First-principles data

compound  system  theory  In-As WBO (bond to leaving group)  q_IAO(central In) [e]  net atomic charge of the leaving As from IAO population analysis [e]
third transition state for In–As bond cleavage in In(OH)2(H2O)-AsH2 (InAs cluster model) by HF in water  1 further explicit water, etchant at 1 mol/L, a path on which the metal first binds the new group; at this point: In-As breaks  ωB97M-V/SMD//B3LYP-D4  0.12  1.59  0.15